DFT results

film of cubic Al(110) on tetragonal NbIr(100), coincidence cell 4
functional: r²SCAN+rVV10
work of separation W_sep: 5.66 J m-2
shortest interatomic distance across the interface: 2.55 Å
V_CPD: -0.319 eV

tetragonal La₂O₂Te(103) deposited on cubic Cu₂O(110)
functional: r²SCAN+rVV10 with HSE06 band edges
VBM of La₂O₂Te relative to Cu₂O: 0.194 eV
CBM of La₂O₂Te relative to Cu₂O: 0.859 eV

cubic SiGe(110) deposited on cubic ScPtSb(110)
functional: r²SCAN+rVV10 with HSE06 band edges
VBM of SiGe relative to ScPtSb: -0.329 eV
CBM of SiGe relative to ScPtSb: -0.0978 eV

cubic InP(111)A deposited on trigonal Se(10-10), coincidence cell 2
functional: r²SCAN+rVV10 with HSE06 band edges
VBM of InP relative to Se: -0.632 eV
CBM of InP relative to Se: -0.825 eV